Calculated properties

formula; space group; case; method; work function [eV]
Ga₂Y₄O; P2₁/m, #11; (010) facet; DFT-r2SCAN; 2.41